[LAK ΔSCF on r²SCAN geometries] amorphous HfO2 MIM capacitor with Pt(111) electrodes, O atom (bonded to 3 Hf at 2.00 to 2.15 Å; 2.8 Å from the defect's centre; 3.1 Å into the amorphous HfO2 from the electrode's outer plane) at interstitial N (0.9 Å outside the electrode's outer plane) in a stack (remark: atoms' shifts narrowly missed their lab check; one small model of the interface; the stack has a lower, rebuilt form; the shift's zero is unsure by a few tenths of an eV): EB(O 1s) − ⟨EB⟩(O 1s in defect-free amorphous HfO2, 3–5.5 Å from the metal) = -0.33 eV
[r²SCAN+rVV10] Hf0.5Zr0.5O2 (polar orthorhombic Pca2₁) doped with Ba on 3.12% of the cation sublattice and charge-balanced by vacancies on 1.56% of O sites, (001) film at +1% biaxial strain, one quasi-random Zr16Hf15BaO63 cell, uniform polarization reversal with oxygen crossing the cation planes, through Pbcm (remark: not checked against measurements): transition-state energy for polarization switching, relative to the initial polar state = 147.4 meV per formula unit, energy of the switched state relative to the initial state, with the dopant sites unchanged = 0.9 meV per formula unit, ½ΔP on switching, c-axis component = 65.5 μC cm⁻²
[r²SCAN ΔSCF on r²SCAN+rVV10 geometries] bare m-HfO2(-111) surface, C atom (bonded to H and 2 C; one of 3 alike) of intact adsorbed pyridine, coverage 0.76 per nm² (remark: not checked against measurements): C 1s core-level shift relative to C bonded to H and 2 C in gas-phase pyridine, averaged over 3 such atoms = 0.10 eV, initial-state part of the C 1s shift (relative to C bonded to H and 2 C in gaseous pyridine, a mean over 3 such atoms) = 1.22 eV, final-state (screening) part of the C 1s shift (relative to C bonded to H and 2 C in gaseous pyridine, a mean over 3 such atoms) = -1.12 eV
[HSE06 hybrid DFT] carbon (C) (Fd-3m), Mg substitutional adjacent to a Si substitutional, charge -1, spin 1/2, about Cs symmetry, nucleus: Mg with 9 C at 1.80 to 2.22 Å and 1 Si at 2.22 Å, part of the defect, 1.8 Å from the atom with the most spin (remark: the isotropic part lacks core polarization): magnesium-25 hyperfine interaction along the principal axis of weakest coupling = 0.61 MHz, principal value of A(²⁵Mg) with the second-largest magnitude = 6.77 MHz, largest-magnitude ²⁵Mg A-tensor eigenvalue = 7.46 MHz
[ωB97M-V//ωB97X-D3(BJ)] gas-phase dissociation La(NH2)(NEtMe)2⁻ → La(NH2)(NEtMe)⁻ + NEtMe (remark: not checked against measurements): fragmentation energy at 0 K = 3.10 eV
[r²SCAN+rVV10//rev-vdW-DF2] HCOOH adsorbed on Mo(321) precovered with 1.2 PhEt per nm², 1.67 nm² cell, PhEt: ethylbenzene (remark: the same calculation in rev-vdW-DF2 missed its lab check on clean surfaces): adsorption energy, with more negative values meaning stronger binding = -2.13 eV
[r²SCAN ΔSCF] indium monophosphide (InP), O substituting for P adjacent to a P antisite on the In site, charge +1, atom: O with 3 In at 2.17 Å, part of the defect (remark: such values missed their lab check; one k-point can split like atoms by about 0.3 eV): O 1s core-level binding energy shift relative to substitutional O on the P site in charge state +1 = -0.75 eV, O 1s initial-state CLS vs. O_P (q = +1) = -1.11 eV, core-hole screening contribution to the O 1s binding-energy shift with respect to substitutional O_P with charge +1 = 0.36 eV
[HSE06 hybrid DFT] alpha-aluminum(III) oxide, Ru at an interstitial site, charge -1, spin 1/2, about C1 symmetry, nucleus: Al with 6 O at 1.86 to 2.05 Å, 2.88 Å from the atom with the most spin (remark: this charge is never the stable one; the isotropic part lacks core polarization): smallest-magnitude principal value of the ²⁷Al hyperfine tensor = -7.62 MHz, aluminum-27 A-tensor principal value ranked second by magnitude = -11.5 MHz, largest-magnitude principal value of the ²⁷Al hyperfine tensor = -11.6 MHz